First-principles data

monoclinic BiIn2O5 (C2/c) was studied in PBEsol+D3(BJ) (remark: doubtful: the cell's symmetry or starting geometry may have kept it from a lower structure), where its electronic DOS in a window of about ±0.4 eV centered on the Fermi energy equals 0.261 states/eV per atom.
A substitutional chromium impurity at the iron site (site 3 of 6) in tetragonal Co2Fe6NiPd3 (P4mm) (8.33% Cr-doped) was studied in r²SCAN, where its electronic DOS in a window of about ±0.4 eV centered on the Fermi energy equals 0.657 states/eV per atom, its spin polarization near the Fermi level equals -38.27 %, its total magnetization of the cell equals 45.35 μ_B and its largest local spin magnetic moment μ_spin equals 3.164 μ_B.
A neutral Ni interstitial in TiMoNi4Si9 (Cm) (45-atom cell) was studied in DFT-LDA, where its electronic DOS in a window of about ±0.4 eV centered on the Fermi energy equals 0.387 states/eV per atom.
Within GGA-PBEsol, neutral boron at an interstitial site in orthorhombic MgPd4Pt (Cmmm) (36-atom host supercell) is found to have an electronic DOS in a window of about ±0.4 eV centered on the Fermi energy of 0.828 states/eV per atom.